Simulation summary

compound & system & theory & remark & gallium-71 quadrupolar coupling C_Q [MHz] & EFG tensor asymmetry \\
\hline
amorphous InGaZnO$_4$ & Ga atom (bonded to 4 O; 3.63 Å from the defect) at interstitial H (charge -1; as H on metal; nearest metals In at 1.7 Å, Ga at 1.9 Å, Ga at 2.9 Å, In at 3.4 Å and In at 3.5 Å) & r²SCAN & such values missed their lab check; a learned potential made the glass; usually not the lowest form at this charge & 16.0 & 0.47 \\